According to PBE0-D3(BJ)//ωB97X-D3(BJ), gaseous SnI (name: tin monoiodide) (remark: not checked against measurements) has a vertical ionization potential of 7.02 eV, an adiabatic ionization energy of 7.02 eV and an adiabatic electron affinity Eea of 1.52 eV. According to ωB97M-V//ωB97X-D3(BJ), gaseous AsHMe (name: hydrido(methyl)arsenic) (remark: not checked against measurements) has a vertical ionization potential of 8.51 eV, a vertical electron affinity (VEA) of 0.82 eV, an adiabatic electron affinity Eea of 0.88 eV and a vertical detachment energy of the anion of 0.89 eV. At the B2GP-PLYP-D3(BJ)//ωB97X-D3(BJ) level, gaseous HfCl3(NiPr2) (name: trichloro(diisopropylamido)hafnium) (remark: not checked against measurements) shows a vertical ionization potential of 8.76 eV, an adiabatic ionization energy of 8.27 eV, an adiabatic electron affinity Eea of 0.49 eV and a vertical detachment energy of the anion of 1.45 eV. At the B2GP-PLYP-D3(BJ)//ωB97X-D3(BJ) level, gaseous SnMeF2 (name: difluoro(methyl)tin) (remark: not checked against measurements) shows a vertical ionization potential of 9.32 eV, an adiabatic ionization energy of 8.35 eV, a vertical electron affinity (VEA) of 2.33 eV, an adiabatic electron affinity Eea of 2.87 eV and a vertical detachment energy of the anion of 3.17 eV.